The (11-20) surface of dhcp FeH (P63/mmc) (6.5 Å film) was studied in HSE, where its calculated bandgap energy equals 0.00 eV.
rhombohedral C4MoTi2Zr (R3m, rhombohedral) was studied in GGA-PBEsol, where its enthalpy of formation equals -0.69 eV per atom.
As replacing Se (As_Se) in cubic BeSe4Zn3 (P-43m, cubic) (1 in 16) was studied in HSE (remark: doubtful: it includes the strain energy of another functional's geometry), where its energy of substitution equals 2.64 eV.
monoclinic Ca2CdMgP4Sr2 (Cm, monoclinic) was studied in GGA-PBEsol, where its compression modulus equals 49 GPa.
Within WC, a (010) slab of triclinic S5Sc5Se (P-1, triclinic) (16.4 Å film) is found to have a vacuum work function of 3.56 eV.
A neutral Ga-site vacancy (V_Ga) in tetragonal Au2BaGa2 (I4/mmm, tetragonal) (25-atom cell) was studied in GGA-PBEsol, where its average DOS within approximately ±0.4 eV of the Fermi level equals 0.542 states/eV per atom.
Within PBEsol+D3(BJ), trigonal AlCu2 (P-3m1, trigonal) is found to have an average DOS within approximately ±0.2 eV of the Fermi level of 0.223 states/eV per atom.
Within optB88-vdW, the (100) surface of V4WRu (Cmmm) (4.2 Å film) is found to have a vacuum work function of 4.77 eV.
Within r²SCAN, a (001) slab of PbFCl-type FNdS (13.6 Å film) (remark: doubtful: the cell isn't fully relaxed) is found to have a total magnetic moment per atom of 1.00 μB/atom.
A (10-10) slab of trigonal Co3Fe (P-3m1, trigonal) (10.6 Å film) was studied in HSE, where its calculated bandgap energy equals 0.00 eV.
A neutral Y vacancy in YCu3Ga2 (Cmmm) (36-atom cell) was studied in r²SCAN, where its average outward displacement of the defect's nearest neighbors equals -0.046 Å and its maximum host-atom displacement equals 0.241 Å.
monoclinic Ag2AlCdTe4 (C2, monoclinic) was studied in r²SCAN, where its cell parameter a equals 9.023 Å, its cell parameter along the b axis equals 12.56 Å, its c-axis lattice parameter equals 6.382 Å, its crystallographic density Dx equals 5.623 g cm⁻³, its average nearest-neighbor distance equals 2.692 Å and its mean Cd–neighbor distance (4 nearest neighbors) equals 2.825 Å.
Within MS2, a neutral Sc-site vacancy (V_Sc) (site 1 of 2) in monoclinic Sc2S3 (discandium trisulfide) (C2/c, monoclinic) (30-atom cell, Sc-rich) (remark: doubtful: it includes the strain energy of another functional's geometry) is found to have a defect formation enthalpy ΔHf of 8.76 eV.
A (100) slab of orthorhombic Al4As3InP2 (Imm2, orthorhombic) (6.0 Å film) was studied in HSE, where its calculated bandgap energy equals 0.67 eV.
Within r²SCAN, cubic IrPTe (P2_13, cubic) is found to have a conduction-band effective mass of 0.67 m_0.
Within r²SCAN, a neutral interstitial B atom (B_i) in orthorhombic AsHfRh (Pnma, orthorhombic) (24-atom cell) is found to have an average DOS within approximately ±0.4 eV of the Fermi level of 0.346 states/eV per atom.